According to DFT (PBEsol), Ta₅VCr₂ (space group I4/mmm) has a theoretical density of 14.21 g/cm³, a mean NN distance of 2.694 Å, a cell parameter a of 4.413 Å, a length of lattice vector c of 12.72 Å, an average distance d_avg from V to the 8 nearest atoms of 2.771 Å and an average distance d_avg from Ta to the 8 nearest atoms of 2.730 Å.
At the r2SCAN meta-GGA level, CoRuPt₂Ni₃ (space group Imm2) shows a theoretical density of 13.64 g/cm³, a mean NN distance of 2.503 Å, a cell parameter a of 2.627 Å, a b of 3.675 Å, a length of lattice vector c of 18.32 Å and an average distance d_avg from Pt to the 12 nearest atoms of 2.636 Å.
At the r2SCAN meta-GGA level, TiCr3C2N2 (space group C2/m) shows a theoretical density of 6.158 g/cm³, a mean NN distance of 2.035 Å and an average distance d_avg from Ti to the 6 nearest atoms of 2.096 Å.
At the DFT (PBEsol) level, Co₂Ni₂CuRu₂ (space group Pm) shows a theoretical density of 10.31 g/cm³, a mean NN distance of 2.468 Å, a cell parameter a of 4.434 Å, a b of 2.542 Å, a length of lattice vector c of 14.38 Å and a conventional unit-cell parameter β of 95.15 °.
At the r2SCAN meta-GGA level, Na₅HCl₄ (space group C2/m) shows a theoretical density of 2.076 g/cm³, a mean NN distance of 2.689 Å, a cell parameter a of 12.86 Å, a b of 3.869 Å, a length of lattice vector c of 9.513 Å and a conventional unit-cell parameter β of 119.4 °.
According to r2SCAN meta-GGA, Sc₈AsPS₄ (space group Amm2) has a theoretical density of 3.692 g/cm³, a mean NN distance of 2.531 Å, a cell parameter a of 12.19 Å, a b of 3.670 Å, a length of lattice vector c of 11.94 Å and an average distance d_avg from As to the 6 nearest atoms of 2.772 Å.
According to r2SCAN meta-GGA, Lu2Ge2O7 (space group C2/m) has a theoretical density of 6.708 g/cm³, a mean NN distance of 1.832 Å, a cell parameter a of 6.878 Å, a b of 9.020 Å, a length of lattice vector c of 4.959 Å and a conventional unit-cell parameter β of 102.3 °.
At the r2SCAN meta-GGA level, ordered Cd₀.₅Hg₀.₅BeTe₂ (space group I4̄2m) shows a theoretical density of 6.117 g/cm³, a mean NN distance of 2.580 Å, a cell parameter a of 6.026 Å, a length of lattice vector c of 12.58 Å, an average distance d_avg from Hg to the 4 nearest atoms of 2.815 Å and an average distance d_avg from Be to the 4 nearest atoms of 2.503 Å.
At the r2SCAN+D3(BJ) level, Hf2Ta2TeS3Se4 (space group Cm) shows a theoretical density of 7.485 g/cm³, a mean NN distance of 2.551 Å, a cell parameter a of 12.45 Å, a b of 7.146 Å, a length of lattice vector c of 8.782 Å and a conventional unit-cell parameter β of 134.4 °.
According to HSE06 hybrid DFT, FrCsKNbO4 (space group I-4) has a theoretical density of 4.688 g/cm³, a mean NN distance of 2.286 Å, a cell parameter a of 6.845 Å, a length of lattice vector c of 8.346 Å, an average distance d_avg from K to the 4 nearest atoms of 2.634 Å and an average distance d_avg from Cs to the 4 nearest atoms of 2.939 Å.
According to DFT (PBEsol), Ru₃Ir₈ (space group C2/m) has a theoretical density of 20.08 g/cm³, a mean NN distance of 2.680 Å, a cell parameter a of 8.526 Å, a b of 3.812 Å, a length of lattice vector c of 9.710 Å and a conventional unit-cell parameter β of 105.3 °.
According to r2SCAN meta-GGA, Ag₅Cu₃ (space group R3̄m) has a theoretical density of 9.907 g/cm³, a mean NN distance of 2.774 Å, a cell parameter a of 5.597 Å, a length of lattice vector c of 13.53 Å and an average distance d_avg from Ag to the 12 nearest atoms of 2.786 Å.
According to DFT (PBEsol), ordered Hg₀.₂Mg₀.₇Zn₀.₁Se₀.₂Te₀.₈ (space group Cm) has a theoretical density of 4.769 g/cm³, a mean NN distance of 2.696 Å, a cell parameter a of 36.48 Å, a b of 4.477 Å, a length of lattice vector c of 7.760 Å and a conventional unit-cell parameter β of 94.06 °.
At the HSE06+D3 level, Zr₄N₄At₃I (space group Fmm2) shows a theoretical density of 6.436 g/cm³, a mean NN distance of 2.434 Å, a cell parameter a of 7.517 Å, a b of 8.190 Å, a length of lattice vector c of 19.74 Å and an average distance d_avg from At to the 2 nearest atoms of 3.043 Å.
According to r2SCAN meta-GGA, ordered Cu₂Zn₀.₅Hg₀.₅SnSe₃Te (space group Cm) has a theoretical density of 6.110 g/cm³, a mean NN distance of 2.478 Å, a cell parameter a of 11.69 Å, a b of 8.292 Å, a length of lattice vector c of 8.340 Å and a conventional unit-cell parameter β of 90.33 °.
At the r2SCAN meta-GGA level, ordered TiTa₀.₅Nb₀.₅Mo₆ (space group I4/mmm) shows a theoretical density of 9.932 g/cm³, a mean NN distance of 2.740 Å, a cell parameter a of 6.335 Å, a length of lattice vector c of 12.67 Å, an average distance d_avg from Nb to the 8 nearest atoms of 2.744 Å and an average distance d_avg from Ta to the 8 nearest atoms of 2.751 Å.